First-principles data

Q: What does PBEsol give for a substitutional Ni impurity at the Co site (NiCo) in L21 InCo2Fe (site fraction 1/16) (remark: doubtful: the average over energy may be far from the value at the Fermi level itself, and can even change the other way)?
A: The DOS near EF (about ±0.4 eV) is 0.621 states/eV per atom and the degree of spin polarisation around EF is -34.11 %.

Task: estimate the PBE+D3(BJ) result for a neutral Se vacancy (site 4 of 4) in TaW3Se8 in Pmm2 (24-atom cell) (remark: doubtful).
Answer: DOS near EF (about ±0.4 eV) 0.310 states/eV per atom

Task: estimate the AM05 result for lautite (CuAsS) in Pnma.
Answer: DOS near EF (about ±0.4 eV) 0.095 states/eV per atom

Q: What does PBEsol give for CdCuGe in Ima2?
A: The DOS near EF (about ±0.4 eV) is 0.347 states/eV per atom.

Task: estimate the LDA result for the neutral B self-interstitial (B_i) in orthorhombic RuB2 (calculated in a cell of 24 atoms).
Answer: DOS near EF (about ±0.4 eV) 0.281 states/eV per atom

Task: estimate the r²SCAN result for As substituting for C in Ge5C in P-62m (16.7% As) (remark: doubtful).
Answer: DOS near EF (about ±0.4 eV) 0.123 states/eV per atom

Task: estimate the LAK result for CrMoW2N4 in P3m1 (remark: doubtful).
Answer: DOS near EF (about ±0.4 eV) 0.450 states/eV per atom

Q: What does PBE give for Ni2RhTe4 in C2/m?
A: The DOS near EF (about ±0.4 eV) is 0.585 states/eV per atom.

Q: What does PBE+D3(BJ) give for a substitutional I impurity at the Te site (ITe) in ZrTe2 in P-3m1 (doped with 25% iodine and biaxially strained by +1% in the (0001) plane)?
A: The DOS near EF (about ±0.4 eV) is 0.470 states/eV per atom.

Task: estimate the LAK result for AlB2-type TaB2 in P6/mmm.
Answer: DOS near EF (about ±0.4 eV) 0.300 states/eV per atom

Q: What does PBE give for a substitutional Ga impurity at the Al site (GaAl) in AlRu in P4/mmm (doped with 25% gallium and biaxially strained by +3% in the (001) plane)?
A: The DOS near EF (about ±0.4 eV) is 0.789 states/eV per atom.

Task: estimate the rev-vdW-DF2 result for WAsBr in Pm.
Answer: DOS near EF (about ±0.4 eV) 0.457 states/eV per atom

Task: estimate the r2SCAN+SOC result for ZnCuS2 in P3m1 (+2% biaxial strain in the (0001) plane).
Answer: DOS near EF (about ±0.4 eV) 0.505 states/eV per atom

Task: estimate the PBE result for a substitutional Ge impurity at the Sb site (GeSb) (next to 1 Al and 3 Ga) in AlGaPSb in R3m (site fraction 1/8).
Answer: DOS near EF (about ±0.4 eV) 0.086 states/eV per atom

Q: What does AM05 give for L12 LaSn3 in Pm-3m (remark: doubtful)?
A: The DOS near EF (about ±0.4 eV) is 0.568 states/eV per atom.

Task: estimate the revPBE result for Li2Si in R-3m.
Answer: DOS near EF (about ±0.4 eV) 0.188 states/eV per atom

Q: What does PBEsol give for a neutral Al vacancy (VAl) in AlCo2Ti in P4/mmm (calculated in a cell of 32 atoms)?
A: The DOS near EF (about ±0.4 eV) is 0.603 states/eV per atom.

Task: estimate the PBE result for MoC in P63/mmc.
Answer: DOS near EF (about ±0.4 eV) 0.354 states/eV per atom

Task: estimate the r²SCAN result for a substitutional Zr impurity at the Hf site (ZrHf) (site 3 of 4) in TiHf2CN2 in P3m1 (25% Zr substitution).
Answer: DOS near EF (about ±0.4 eV) 0.292 states/eV per atom

Task: estimate the PBEsol result for a substitutional N impurity at the O site (NO) (next to 2 Ta) in TaZrPb2O6 in P4/mmm (8.33% N substitution).
Answer: DOS near EF (about ±0.4 eV) 0.335 states/eV per atom

Task: estimate the PBEsol result for NiPdPt2Si4 in Pm.
Answer: DOS near EF (about ±0.4 eV) 0.292 states/eV per atom

Q: What does optB88-vdW give for ordered Sn0.25Si0.5Ge0.25 in P3m1 (remark: doubtful)?
A: The DOS near EF (about ±0.4 eV) is 0.078 states/eV per atom.

Q: What does PBE give for a two-dimensional (2D) nanosheet of SnTi2S3Se3?
A: The DOS near EF (about ±0.4 eV) is 0.291 states/eV per atom.

Task: estimate the vdW-DF2 result for a neutral Bi vacancy (VBi) (next to 3 Bi and 3 S) in ordered Bi2Se0.5S0.5 in P-3m1 (calculated in a cell of 36 atoms).
Answer: DOS near EF (about ±0.4 eV) 0.414 states/eV per atom